Simulation summary

* RbYbSe2 in R-3m: r2SCAN+rVV10 G 22 GPa, Young's modulus (Y) 55 GPa
* LaB₄C₂ in I4/mmm, no. 139: DFT (r2SCAN) G 207.9 GPa, Young's modulus (Y) 476 GPa
* Ba₃Y₂WO₉ in P-3m1, no. 164: DFT (r2SCAN) G 73 GPa, Young's modulus (Y) 185 GPa
* ZrV₂Be₂B₂ in Cmmm, no. 65: DFT (r2SCAN) G 117 GPa, Young's modulus (Y) 286 GPa
* EuCoIrAs₂ in I-4m2, no. 119: DFT (r2SCAN) G 30 GPa, Young's modulus (Y) 80 GPa
* Ca₂LaCu₆ in P6/mmm, no. 191: DFT (r2SCAN) G 20 GPa, Young's modulus (Y) 53 GPa
* Gd₂OsIr₃ in R-3m, no. 166: DFT (r2SCAN) G 77 GPa, Young's modulus (Y) 205 GPa
* Ni₃SiH in Pm-3m, no. 221: DFT (r2SCAN) G 81 GPa, Young's modulus (Y) 218 GPa
* Ac2ZrS5 in Pbam: DFT (r2SCAN) G 33 GPa, Young's modulus (Y) 86 GPa
* TaV₂PN in Cmcm, no. 63: DFT (r2SCAN) G 113 GPa, Young's modulus (Y) 294 GPa
* zinc-blende indium(III) phosphide: DFT (r2SCAN) G 34 GPa, Young's modulus (Y) 88 GPa; vs expt.: shear modulus 36.5 GPa (zincblende, isotropic polycrystal average), Young's modulus 86 GPa
* TbNiGa2 in Cmcm: DFT (PBE) G 46.9 GPa, Young's modulus (Y) 120 GPa
* gallium tantalate (GaTaO₄) in I4₁/a, no. 88: DFT (r2SCAN) G 90 GPa, Young's modulus (Y) 242 GPa
* LiScSi₂O₆ clinopyroxene in C2/c, no. 15: DFT (r2SCAN) G 66 GPa, Young's modulus (Y) 166 GPa
* Re₃O₅Cl₈ in C2, no. 5: r2SCAN+rVV10 G 17 GPa, Young's modulus (Y) 43 GPa
* VMo₄AlC₄ in P3m1, no. 156: DFT (r2SCAN) G 118 GPa, Young's modulus (Y) 304 GPa